DFT results

SrAl [P6₃/mmc, no. 194], (101̄0) face, 7.7 Å thick film
functional: HSE
electron work function: 2.7 eV

Zr3NbC4 [Cmmm], neutral Zr vacancy (site 1 of 2), 32-atom cell, from the pure elements
functional: PET-OMAD-S (machine-learned potential)
formation energy E_f: 8.0 eV

Ba₂LaRuO₆ [R3̄, no. 148], neutral barium vacancy defect, supercell of 30 atoms
functional: LC-ωPBE
remark: not the ground state
computed energy gap between occupied and unoccupied states: 4.774 eV
net μ_spin per cell: 7 Bohr magnetons
maximum site-projected spin moment: 1.991 Bohr magnetons

Sr6PtBi2 [P-62m], neutral Pt-on-Bi antisite, 27-atom cell, from the pure elements
functional: HSE
remark: doubtful: it includes the strain energy of another functional's geometry
formation energy E_f: 1.0 eV

metacinnabar (mercury(II) sulfide)
functional: MS-PBEl
computed energy gap between occupied and unoccupied states: 0.000 eV

InGa₃TeSe₃ [Cm, no. 8], freestanding sheet, 2-layer
functional: HSE06+D3
remark: doubtful
ionization energy: 5.8 eV

Y₃Cu₂In₃ [P6̄2m, no. 189], (101̄0) face, 19.4 Å thick film
functional: HSE03
remark: doubtful: it includes the strain energy of another functional's geometry
surface energy γ: 1.3 J/m2

Nb₂Ru [P3̄m1, no. 164], (112̄0) face, 6.7 Å thick film
functional: r²SCAN
average nearest-neighbor distance: 2.679 Å
film thickness measured between the outermost atomic centers: 4.693 Å
minimum interatomic distance: 2.585 Å